Simulation summary

diffusion of the pair of substitutional Si and a vacancy on Ta sites along the (0001) twin boundary in WC-type TaN by r²SCAN (remark: not checked against measurements; not relaxed in its magnetic state) → point-defect segregation energy from bulk TaN (negative if exothermic) -1.00 eV